Calculated properties

- HfTi2As [Cmcm]: DFT-r2SCAN average volume per atom 17.6 Å³ per atom
- Sc$_{2}$MgO$_{4}$(310) surface [#227]: DFT-r2SCAN E$_{surf}$ 1.60 J/m²
- c-Zr$_{3}$N$_{4}$ [#220]: DFT-r2SCAN formation energy -1.75 eV atom⁻¹
- Mg4ZnO5 [C2/m]: evGW0 theoretical band gap 6.84 eV
- Ti$_{11}$Se$_{4}$ [#12]: DFT-r2SCAN crystallographic density D$_{x}$ 5.62 g/cc, signed distance to the hull of all other phases (positive above) 1 meV per atom, cohesion energy 4.86 eV atom⁻¹, electronic density of states at the Fermi level N(E$_{F}$) 0.56 per eV per atom
- Pd$_{5}$TiSi(100) surface [#123]: DFT-r2SCAN E$_{surf}$ 1.82 J/m²
- MgP$_{2}$ [#14]: G0W0@r2SCAN theoretical smallest direct gap from G0W0 with spin-orbit coupling 1.85 eV, theoretical minimum direct gap minus fundamental gap from G0W0 with spin-orbit coupling 0.03 eV
- TcW$_{18}$Zn$_{17}$N$_{36}$(001) surface [#8]: DFT-r2SCAN E$_{surf}$ 1.72 J/m²
- Pb$_{4}$P$_{3}$ [#166]: r2SCAN+rVV10 crystallographic density D$_{x}$ 8.36 g/cc, signed distance to the hull of all other phases (positive above) 21 meV per atom, cohesion energy 3.31 eV atom⁻¹, electronic density of states at the Fermi level N(E$_{F}$) 0.31 per eV per atom
- UTi3Tc4 [Pmmm], (010) surface: DFT-r2SCAN E$_{surf}$ 2.24 J/m²
- fluorite CaF$_{2}$: r2SCAN+U, scaled to measurement Mn²⁺ luminescence energy from r2SCAN+U 2.41 eV
- monoclinic Cu$_{2}$SiS$_{3}$ [#9]: r2SCAN+rVV10 formation energy -0.56 eV atom⁻¹
- AlMo$_{2}$Nb$_{2}$C$_{3}$ [#194], fluorine interstitial: DFT-r2SCAN F–host binding energy for a single guest atom 2.69 eV, partial atomic volume of a single added F atom 6.7 Å³, change in total magnetization of the cell upon insertion of one F atom 0.00 μB
- 3R-RhCuO$_{2}$: r2SCAN+U incompressibility 180 GPa
- Sm3InS6 [Cmc21], (221) surface: DFT-r2SCAN E$_{surf}$ 0.59 J/m²
- Cu$_{5}$Na$_{2}$Si$_{4}$O$_{14}$ [#2]: DFT-r2SCAN crystallographic density D$_{x}$ 3.88 g/cc, signed distance to the hull of all other phases (positive above) 29 meV per atom, cohesion energy 5.19 eV atom⁻¹